Computed values

Task: estimate the HSE06 result for the (1 0 0) face of monoclinic RhFe5 (space group C2/m) (17.2 Å thick).
Answer: magnetic moment per atom 2.6 μB per atom

Task: estimate the vdW-DF3-opt2 result for the (0 0 1) face of monoclinic SrP2 (space group P21/c) (11.9 Å thick) (remark: doubtful: the cells may differ in a second way, such as a distortion that only some of them made, so their differences needn't come from the stated change).
Answer: workfunction 4.1 eV

Task: estimate the LDA result for a sheet of YPSe4 (space group P-1) (2 layers).
Answer: m_e* 0.78 m_e

Task: estimate the r²SCAN+SOC result for the (001) surface of CsC2N5 (space group C2/c) (6.0 Å film) (remark: doubtful: it includes the strain energy of another functional's geometry).
Answer: surface energy 0.1 J/m²

Q: What does r2SCAN give for In substituting for Pd (13-fold site) in Pd6CuSn2 (space group P42/mnm) (1 in 24)?
A: The a is 8.210 Å, the c is 4.226 Å, the doped-site bond distance d_avg, averaged over the 13 nearest neighbours is 2.871 Å and the relative change in mean atomic volume is 1.482 %.

Task: estimate the PET-OMat-S (machine-learned potential) result for TbNiAl2 (space group Cmcm).
Answer: ΔE_f -0.6 eV/atom

Task: estimate the PET-OMat-S (machine-learned potential) result for tetragonal W3Nb2Ta (space group P4/mmm).
Answer: ΔE_f 0.0 eV/atom

Q: What does r2SCAN give for tetragonal Zn2GeSiAs4 (space group I-4)?
A: The elastic tensor component C44 is 60.65 GPa, the ν_VRH is 0.240, the longitudinal wave speed c_L in a polycrystal is 5.213 km/s, the transverse sound velocity v_t of the polycrystalline aggregate is 3.050 km/s and the Θ_D (elastic) is 359.6 K.

Task: estimate the SCAN+rVV10 result for a (100)-cut slab of ZrScMg (~8 Å thick, outermost Mg replaced by Cd).
Answer: workfunction 3.4 eV

Q: What does r2SCAN give for a V_{Ga}^{0} center (site 2 of 5) in trigonal AlGa5N5As (space group P3m1) (48-atom cell, μ_i = μ_i(pure element)) (remark: doubtful: it includes the strain energy of another functional's geometry)?
A: The E_form is 3.7 eV.

Task: estimate the LDA result for a neutral Ag-on-Al antisite (site 2 of 2) in Ag2Al (space group P-62m) (27-atom cell, Al-rich) (remark: doubtful: it includes the strain energy of another functional's geometry).
Answer: E_form 0.0 eV

Q: What does r²SCAN+rVV10 give for a Mn_{Fe} center (9-fold site) in orthorhombic Fe5HfB2 (space group Immm) (on 1 of 15 sublattice sites)?
A: The electronic DOS in a window of about ±0.4 eV centered on the Fermi energy is 0.394 states/eV per atom, the spin polarization near E_F is 2.49 %, the total spin magnetic moment of the cell is 32.16 μ_B and the largest local spin magnetic moment μ_spin is 2.426 μ_B.

Q: What does r2SCAN give for an Ar_{i}^{0} center in orthorhombic SiO2 (space group Cmc21) (24-site supercell, μ_O at the O-rich limit)?
A: The E_form is 0.1 eV.

Task: estimate the HSE06+D3 result for monoclinic ZrBrClI2 (space group C2).
Answer: mixing energy relative to ZrBr2I2 and ZrCl2I2 in the C2/c structure 0.128 meV per atom

Q: What does SevenNet-0+D3(BJ) (machine-learned potential) give for the (10-11) face of trigonal Bi2BaO6 (space group P-31m) (3.7 Å thick)?
A: The surface energy is 0.8 J/m².

Q: What does AM05 give for Rb5CuSb2 (space group R-3m)?
A: The harmonic average of the effective mass of holes over crystal directions is 1.119 m_e.

Task: estimate the revPBE0 result for monoclinic Cu2NaH2Se2O10 (space group C2/m).
Answer: largest local spin magnetic moment μ_spin 0.498 μ_B

Q: What does LDA give for an In_{Ga} center in tetragonal GaCa5Ge2 (space group I4/mcm) (on 1 of 4 sublattice sites) (remark: doubtful: the average over energy may be far from the value at the Fermi level itself, and can even change the other way)?
A: The electronic DOS in a window of about ±0.4 eV centered on the Fermi energy is 0.638 states/eV per atom.

Task: estimate the PBEsol result for a Hg_{Al} center in B2 AlPd (on 1 of 16 sublattice sites) (remark: doubtful).
Answer: energy of substitution 1.4 eV

Task: estimate the r2SCAN result for the (0 0 1) face of tetragonal Pt2Th (space group I4/mmm) (14.3 Å thick).
Answer: electronic DOS in a window of about ±0.2 eV centered on the Fermi energy 0.312 states/eV per atom

Task: estimate the HSE06 result for a Br_{O} center (site 1 of 5) in triclinic CaGe2O5 (on 1 of 20 sublattice sites) (remark: doubtful: it includes the strain energy of another functional's geometry).
Answer: energy of substitution 5.9 eV

Q: What does HSE03 give for tetragonal Cu3FeZr4 (space group P4/mmm)?
A: The electronic DOS in a window of about ±0.2 eV centered on the Fermi energy is 0.586 states/eV per atom, the spin polarization near E_F is -14.71 % and the largest local spin magnetic moment μ_spin is 2.133 μ_B.

Q: What does v2-sregTM give for a Zr_{V}^{0} center in rhombohedral ZrVCN (space group R-3m) (32-atom supercell)?
A: The electronic DOS in a window of about ±0.4 eV centered on the Fermi energy is 0.403 states/eV per atom.

Task: estimate the LDA result for CsZnTlF4 (space group Fmm2).
Answer: m_e* 0.55 m_e